First-principles data

With PBEsol, we obtain for Au2Ga2S3Te in C2 (remark: without LO-TO splitting) a maximum zone-center phonon frequency (no LO-TO splitting) of 338 cm^-1.